Computed values

Crystal & Symmetry & System & Functional & Remark & Result \\
\hline
reaction Ru(EtCp)(dmpd)* → Ru(dmpd)* + (EtCp)* on Ru(10-15) precovered with 5.9 O per nm² & - & 1.69 nm² cell, dmpd: 2,4-dimethylpentadienyl & RPBE//rev-vdW-DF2 & the barrier may be far too high, as the path may not begin at the reactant's lowest pose; the layer rearranges into a higher form than its reference, and a lower one may exist; the search may have missed a lower arrangement of the layer & transition-state energy relative to the gas-phase reactant 1.90 eV \\
Ge(100)-(2×1), with one H on each dimer atom & - & reaction Ge-H* + SiH2(NEt2)2 → Ge-SiH2(NEt2)* + HNEt2 (ligand exchange on a hydrogen-ended surface), 1.28 nm² cell & rev-vdW-DF2//r²SCAN+rVV10 & not checked against measurements; a lower path may exist & forward reaction barrier from the adsorbed state 0.51 eV; apparent activation energy (TS relative to the separated reactants) -0.07 eV; reverse barrier height with respect to the products in their adsorbed state 0.30 eV; ΔE‡_overall, largest rise from any state to a subsequent one, desorption step included 0.51 eV \\
excess Mg atom in non-crystalline Mo$_2$C & - & initial guess: largest voids, structure relaxed, mean across sites & DFT-r2SCAN & a learned potential made the glass & Mg Bader charge at the local minimum 1.57 e; volume enclosed by the zero-flux surfaces around Mg at its equilibrium site 4.6 Å³; Mg magnetic moment at the energy minimum 0 μB; nearest-neighbor distance of Mg in the relaxed structure 2.13 Å \\
clean C54-TiSi$_2$(001) slab & - & C atom (bonded to 3 H and C; 2.7 Å above the adsorbate-free surface's top heavy atom) of intact adsorbed W(NtBu)2(NMe2)2, coverage 0.64 × 10¹⁴ cm⁻² & r²SCAN ΔSCF on r²SCAN+rVV10 geometries & its lab check passed, but had no case like this; the thin slab distorts; the surface is metastable, as it has a lower form; partly dissociated, with a bond stretched by over 18%; a bond of the surface opens & BE(C 1s) relative to the Fermi edge with single-line experimental calibration 284.92 eV \\
a-In-Zn-O (cation ratio In:Zn = 1:3) & - & Zn atom (bonded to 4 O; 3.62 Å from the defect) at an O vacancy (charge +2; the missing O was bonded to 4 Zn; nearest metals Zn at 1.5 Å, Zn at 1.9 Å, Zn at 2.8 Å, Zn at 2.9 Å and Zn at 3.0 Å) & DFT-r2SCAN & not checked against measurements; a learned potential made the glass; includes a lasting rearrangement of the glass; without the cell's charged background, about 0.2 eV higher per unit of positive charge; with the core hole its sign may differ & initial-state Zn 1s core-level shift (CLS) from the mean Zn binding energy in the defect-free film -0.18 eV; initial-state chemical shift of the Zn 1s XPS binding energy from the same atom's defect-free value 0.02 eV \\
monoclinic zirconium oxide & P2$_1$/c & Zr-site Pd, net magnetization 1 μB (q = -1), 0 μB (q = -2), metastable geometry for q = -2 & HISS & a lower electronic state was found; the host also self-traps holes; such barriers missed their lab check, and real ones can be far lower & ΔE$_b$ for hole capture, q = -2 (classical, from potential energy curves along the configuration coordinate) 1.67 eV; Marcus-theory energy barrier to hole capture, initial charge -2 1.34 eV \\
polar orthorhombic (Pca21) ZrO2 with La on 12.5% of the cation sites and W on 6.25% of the cation sites & - & stress-free, one quasi-random Zr26La4W2O64 cell & DFT-r2SCAN & not checked against measurements & a-axis lattice parameter 5.374 Å; cell length b 5.153 Å; lattice constant c 5.172 Å \\
glassy TiSi$_2$O$_6$ & - & reaction Ti-O + NH3 → Ti-NH2 + H-O of one molecule with one Ti-O bond, in the product state for one representative 1.93 Å Ti–O bond, attacked Ti initially coordinated by 5 O, leaving O by 3 Ti at 92° and 128° to that bond & r²SCAN+rVV10 & a learned potential made the glass; other bonds change too & Ti–O distance (attacked atom to leaving atom) 4.22 Å; distance between the attacked Ti and the N of the molecule 2.14 Å; internuclear distance r from the transferred H to the N of the attacking molecule 3.45 Å; O···H distance (leaving atom to transferred atom) 0.97 Å \\